formula  system  theory  remark  core-level Al 2p3/2 binding-energy shift (relative to the substrate's own line) [eV]  initial-state part of the Al 2p3/2 shift (relative to the substrate's own line) [eV]  final-state (screening) part of the Al 2p3/2 shift (relative to the substrate's own line) [eV]
chlorinated α-Al2O3(0001), with 5.1 terminal Cl and 5.1 bridging OH per nm²  surface Al atom (bonded to 3 O and Cl; 2.1 Å below the surface's top heavy atom; one of 7 alike)  r²SCAN ΔSCF on r²SCAN+rVV10 geometries  its lab check passed, but had no case like this  -0.14  -0.40  0.26